Calculations on wurtzite-structure AlN containing 8.33 at.% indium and 8.33 at.% yttrium relative to total cations (stress-free, one quasi-random Al40In4Y4N48 cell) with DFT (LDA) yield a piezoelectrically stiffened longitudinal sound velocity along the c axis of 9.28 km s⁻¹. With DFT-PBEsol, we obtain for wurtzite-structure AlN containing 25 at.% calcium and 12.5 at.% tantalum relative to total cations (stress-free, one quasi-random Al30Ca12Ta6N48 cell) a piezoelectrically stiffened longitudinal sound velocity along the c axis of 6.26 km s⁻¹. With r2SCAN+rVV10, we obtain for wurtzite-structure AlN with 8.33% of its cation sites occupied by Sc ((0001) film at +1% biaxial strain, one quasi-random Al44Sc4N48 cell) (remark: not checked against measurements) a piezoelectrically stiffened longitudinal sound velocity along the c axis of 10.27 km s⁻¹. With r2SCAN+rVV10, we obtain for wurtzite-structure Al0.75Sc0.25N with 33.3% of its cation sites occupied by Ga (stress-free, one quasi-random Al20Ga16Sc12N48 cell) a piezoelectrically stiffened longitudinal sound velocity along the c axis of 8.32 km s⁻¹. Calculations on wurtzite-structure GaN with 8.33% of its cation sites occupied by Y ((0001) film at -3% biaxial strain, one quasi-random Ga44Y4N48 cell) with r2SCAN+rVV10 (remark: not checked against measurements) yield a piezoelectrically stiffened longitudinal sound velocity along the c axis of 7.95 km s⁻¹. Calculations on wurtzite-structure GaN containing 33.3 at.% magnesium and 16.7 at.% tantalum relative to total cations (stress-free, one quasi-random Ga24Mg16Ta8N48 cell) with DFT-HSE06 (remark: not checked against measurements) yield a piezoelectrically stiffened longitudinal sound velocity along the c axis of 6.18 km s⁻¹. With DFT (LDA), we obtain for wurtzite-structure GaN with 33.3% of its cation sites occupied by In ((0001) film at -1% biaxial strain, one quasi-random Ga32In16N48 cell) (remark: not checked against measurements) a piezoelectrically stiffened longitudinal sound velocity along the c axis of 7.32 km s⁻¹. Calculations on wurtzite ZnO with Na on 4.17% of the cation sites and Sc on 4.17% of the cation sites (stress-free, one quasi-random Zn44Na2Sc2O48 cell) with DFT-r2SCAN (remark: not checked against measurements) yield a piezoelectrically stiffened longitudinal sound velocity along the c axis of 6.28 km s⁻¹. Calculations on Be-doped wurtzite AlN with 6.25% cation substitution and compensating N vacancies on 2.08% of N sites (stress-free, one quasi-random Al45Be3N47 cell) with DFT-r2SCAN yield a piezoelectrically stiffened longitudinal sound velocity along the c axis of 10.97 km s⁻¹. With r2SCAN+rVV10, we obtain for wurtzite-structure AlN containing 4.17 at.% calcium and 4.17 at.% silicon relative to total cations (stress-free, one quasi-random Al44Ca2Si2N48 cell) a piezoelectrically stiffened longitudinal sound velocity along the c axis of 10.91 km s⁻¹. Calculations on wurtzite-structure AlN containing 16.7 at.% magnesium and 16.7 at.% titanium relative to total cations (stress-free, one quasi-random Al32Mg8Ti8N48 cell) with DFT-HSE06 yield a piezoelectrically stiffened longitudinal sound velocity along the c axis of 9.39 km s⁻¹. Calculations on wurtzite-structure GaN containing 25 at.% magnesium and 25 at.% zirconium relative to total cations (stress-free, one quasi-random Ga24Mg12Zr12N48 cell) with r2SCAN+rVV10 (remark: not checked against measurements) yield a piezoelectrically stiffened longitudinal sound velocity along the c axis of 6.64 km s⁻¹.